The reaction Hf(NMe2)4 → C8H23HfN4* + H* (by C-H scission; Hf(NMe2)4 = tetrakis(dimethylamido)hafnium) at a full inhibitor layer of aniline (bound by aniline → C6H6N* + ½ H2; 3.3 per nm²), less one molecule per cell, on pristine Ru(10-10) (0.92 nm² cell) was studied in rev-vdW-DF2//r2SCAN+rVV10 (remark: not checked against measurements; its electronic state is in doubt; r2SCAN+rVV10's magnetism here may be an artefact), where its transition-state energy (relative to the separated reactants) equals -0.31 eV, its shift of the transition-state energy by the inhibitor (inhibited less uninhibited surface, each at its best site) equals 3.54 eV and its reaction energy (from the separated reactants to the adsorbed products) equals -1.00 eV.

The reaction O-H* + Hf(MeCp)2Me2 → O-Hf(MeCp)2Me* + CH4 (Hf(MeCp)2Me2 = dimethylbis(methylcyclopentadienyl)hafnium) at a full inhibitor layer of acetylacetone (enol) (bound by Hacac + OH* → C5H7O2* + H2O; 3.3 per nm²) on a-HfO2 with a surface OH coverage of 6.7 per nm² (1.19 nm² cell) was studied in r2SCAN+rVV10 (remark: not checked against measurements; from a constrained structure, not a true saddle; one patch of a glass that a learned potential made), where its transition-state energy (relative to the separated reactants) equals 2.95 eV, its activation barrier (from the adsorbed state) equals 3.65 eV and its shift of the transition-state energy by the inhibitor (inhibited less uninhibited surface, each at its best site) equals 3.46 eV.